Simulation summary

Compound  System  Method  Remark  A_iso(⁶⁹Ga) [MHz]  Dipolar hyperfine coupling T(⁶⁹Ga) (A∥ = A_iso + 2T) [MHz]
wurtzite GaN  gold substituting for gallium, charge +1, spin 3/2, about C3v symmetry, nucleus: Ga with 4 N at 1.94 to 1.96 Å, 3.23 Å from the atom with the most spin, mean of 3 alike  hybrid DFT (HSE06)  the isotropic part lacks core polarization  -17.0  0.84